Calculated properties

2H-WSe₂ (P6₃/mmc), Se vacancy next to an interstitial H atom (V_Se–Hᵢ), 2H polytype, at the measured lattice, charge +1, atom: Se with 3 W at 2.51 to 2.53 Å, 4.2 Å from the defect by r2SCAN → Bader charge of Se (ground state) -0.50 e, change in the Bader charge of Se (from the perfect crystal) 0.04 e
α-cristobalite SiO2(101) with 4.9 single silanols per nm², Se atom (in Cl2HHfSe; bonded to H and Hf; accepting an H bond from O) of the adsorbed product of the step O-HfCl3* + H2Se → O-HfCl2(SeH)* + HCl (earlier: HfCl4 binds at O-H and loses Cl as HCl), coverage 0.61 per nm² by r2SCAN on r2SCAN+rVV10 geometries (remark: the product may have lower forms) → Bader charge of Se (ground state) -0.43 e, Bader charge of Se (with the core hole, counting its charge) -0.10 e, adsorbate's gain of Bader electrons with the core hole (which overstates the charge transfer) 0.16
SiC (P63mc), Se on Si's site at the single Shockley stacking fault (3,1) on (0001), 4H polytype, Zhdanov numbers counted towards the Si face, charge 0 by r2SCAN (VASP) → Bader charge of Se (on the site nearest the fault plane) 0.4 e, shortest Se-C distance (on the site nearest the fault plane) 1.943 Å, displacement of Se off its site (on the site nearest the fault plane) 0.53 Å, Bader charge of Se (far from the fault) 0.7 e, shortest Se-C distance (far from the fault) 1.988 Å, displacement of Se off its site (far from the fault) 0.06 Å
GaN (P6₃mc), Se substituting for N at a prismatic stacking fault (PSF) on (112̄0), R = 1/2[11̄01], q = +1 by r2SCAN → Bader charge of Se (on the site nearest the fault plane) -0.96 e, distance from Se to its nearest atom (on the site nearest the fault plane) 2.304 Å, Bader charge of Se (far from the fault) -0.93 e, distance from Se to its nearest atom (far from the fault) 2.321 Å
Ru(0001), with a quarter layer of O in hcp hollows (2×2), Se atom (in HSe; bonded to H, and to 3 Ru of the surface) of reacted H2Se (split into HSe (on Ru) and H (on Ru)), coverage 0.99 per nm² by r2SCAN on r2SCAN+rVV10 geometries (remark: other products may be lower) → Bader charge of Se (ground state) -0.01 e, Bader charge of Se (with the core hole, counting its charge) -0.05 e, adsorbate's gain of Bader electrons with the core hole (which overstates the charge transfer) 0.80